Computed values

crystal & system & functional & remark & (+1/0) charge transition level above the VBM of β-Ga₂O₃ [eV] & (0/-1) charge transition level above the VBM of β-Ga₂O₃ [eV] \\
\hline
H_i near a-SiO₂ on β-Ga₂O₃(010) & 0.0 Å into the β-Ga2O3 from interface 2, bonded to 1 O at charge +1, bonded to 1 Ga at charge -1 & HISS & one site in one model; a metastable level in HSE06; the H stays a proton, with its electrons on the stack's own atoms; the same calculation in HSE06 missed its lab check & 5.19 & 4.90 \\